First-principles data

BHfNbSn (P3̄m1, #164) by r2SCAN meta-GGA => real part of the dielectric function at 633 nm 5.8, Im(ε) at 633 nm 19
CaHf₄Se₈ (R3̄m, #166) by r2SCAN+rVV10 => bandwidth of hyperbolic dispersion 0.70 eV, mean imaginary part of the interband dielectric function from 800 to 2500 nm 0.78
AuBa₂Ge₂Zn (P6̄m2, #187) by r2SCAN meta-GGA => principal EFG component Vzz at the Ba site -6.78 ×10²¹ V/m², electric field gradient asymmetry η at the barium nucleus 0.00, Ba quadrupolar coupling magnitude 38.7 MHz, highest zero-field quadrupole resonance frequency of the Ba nuclei 19.4 MHz, principal EFG component Vzz at the Zn site 9.78 ×10²¹ V/m², electric field gradient asymmetry η at the zinc nucleus 0.00
As₂La₆PTe₃ (C2/m, #12) by r2SCAN+rVV10 => bandwidth of hyperbolic dispersion 0.00 eV, mean imaginary part of the interband dielectric function from 800 to 2500 nm 5.7